Calculated properties

gas-phase reaction WCl5 + cyclo[OSiH2OSiH2OSiH2] → W(OSiH2OSiH2OSiH2Cl)Cl4, second reactant: a molecular model of a siloxane ring of three Si; surface modeled: silica; PBE0-D3(BJ)//ωB97X-D3(BJ) (remark: not checked against measurements; the new group bends back onto the metal, which a surface may not allow; strong spin-orbit coupling is left out; the bond is only partly broken in the product); ΔH of reaction at 298 K: -59.0 kJ/mol
diamond-cubic Ge (Fd-3m), Cd on Ge's site, charge -2, no free-carrier scattering, 1e20 defects/cm³; PBEsol (partly with r²SCAN force constants) + T-matrix and Boltzmann transport (remark: the same calculation in r2SCAN missed its lab check on dopants that give free carriers; the host's gap nearly or wholly closes in this functional; sensitive to a small gap between the defect's levels); average phonon-defect scattering rate at 0.5 THz due to force-constant changes only: 0.081 ns⁻¹; average phonon-defect scattering rate at 1 THz due to force-constant changes only: 1.8 ns⁻¹; average phonon-defect scattering rate at 1.5 THz due to force-constant changes only: 79 ns⁻¹; average phonon-defect scattering rate at 2 THz due to force-constant changes only: 100 ns⁻¹; average phonon-defect scattering rate at 3 THz due to force-constant changes only: 56 ns⁻¹; average phonon-defect scattering rate at 4 THz due to force-constant changes only: 2.8 ns⁻¹